Computed values

Task: estimate the DFT-PBEsol result for In$_4$S$_5$Te (C2/m, #12).
Answer: volume 24.2 Å³ per atom

Q: What does DFT-r2SCAN give for epsilon-Co$_3$N (under uniaxial strain of -0.75% in the [0001] direction) (remark: without LO-TO splitting)?
A: The highest zone-center phonon is 557 cm⁻¹.

Q: What does DD-RSH-CAM give for MgCN$_2$ (P6$_3$/mmc, #194)?
A: The theoretical smallest direct gap is 6.849 eV.

Q: What does DFT-PBEsol give for CuZn$_2$GaTe$_4$ (I-42m, #121) (-1.6% equibiaxial strain in (100)) (remark: without LO-TO splitting)?
A: The highest zone-center phonon is 206 cm⁻¹.

Task: estimate the DFT-HSE06 result for PdAgO$_2$ (P2/m, #10).
Answer: volume 13.2 Å³ per atom

Task: estimate the HSE03 result for Sn$_2$Ge$_3$Se$_6$ (C2, #5).
Answer: theoretical band gap 0.00 eV

Task: estimate the DFT-r2SCAN result for TaZr$_3$CN$_3$ (P4mm, #99).
Answer: formation energy -1.52 eV per atom

Task: estimate the rigid-ion Morse (force field) result for Mg$_6$TiO$_8$ (Fm-3m, #225) (+1.5% strain along [001], no Poisson relaxation) (remark: without LO-TO splitting).
Answer: highest zone-center phonon 772 cm⁻¹

Q: What does DFT-PBEsol give for CaSc$_2$HfO$_6$ (R-3, #148)?
A: The theoretical band gap is 4.48 eV.

Q: What does MS2 give for W$_2$Ru$_3$Ir$_3$ (P-6m2, #187)?
A: The volume is 13.9 Å³ per atom.

Task: estimate the DFT-r2SCAN result for Zn2Pb2Bi3As (C2).
Answer: volume 33.4 Å³ per atom

Q: What does DFT-PBEsol give for HfSc$_2$Au (P4/mmm, #123)?
A: The density of states within about 0.2 eV of the Fermi level is 0.973 states/eV per atom, the mean Fermi velocity is 3.072 10⁵ m/s, the shear modulus (Hill average) is 37.38 GPa, the Young's modulus (Hill average) is 98.89 GPa, the elastic constant C11 is 149.9 GPa and the elastic constant C12 is 51.23 GPa.